DFT results

We ran HSE06 on r²SCAN+rVV10 geometries on a free-standing (011) film of 8 cation layers cut from polar orthorhombic (Pca21) Hf0.5Zr0.5O2 (polar axis c, Hf and Zr in alternate planes, with 1 × (F⁻ added on the positive face and H⁺ added on the negative face) per 37 Å² cell) (remark: not checked against measurements) and found that its surface energy (mean of both faces, relative to the crystal and free HF at 0 K) is 1.0 J/m2, its energy relative to the bulk monoclinic (P21/c) phase and free HF at 0 K is 344.7 meV per cation and its energy of the crystal that it was cut from relative to the bulk monoclinic (P21/c) phase is 66.5 meV per cation.
We ran PBEsol on r²SCAN+rVV10 geometries on an unsupported (112) nanosheet comprising 8 cationic layers of t-HfO₂ (P42/nmc) (Miller indices referred to a 3.6 × 3.6 × 5.2 Å cell, 1 HF adsorbed per 36 Å² surface cell on each side) (remark: not checked against measurements; it may have no barrier to the lower form; only metastable) and found that its surface energy (mean of both faces, relative to the crystal and free HF at 0 K) is 0.4 J/m2, its energy relative to the bulk monoclinic (P21/c) phase and free HF at 0 K is 255.0 meV per cation and its energy change from the bare film (per HF taken up, negative if favorable) is -2.906 eV.
When an unsupported 8-cation-layer (110) slab cleaved from ferroelectric o-ZrO₂ (Pca21) (polar axis: c, biaxial strain: -3%, adsorbates: none) is calculated with HSE06 on r²SCAN+rVV10 geometries (remark: not checked against measurements; it may have no barrier to the lower form; only metastable), the surface energy (mean of both faces, relative to the equally strained crystal) is 1.7 J/m2, the energy relative to the bulk monoclinic (P21/c) phase without strain is 599.5 meV per cation and the magnitude of the difference between its faces' vacuum levels is 0.91 eV.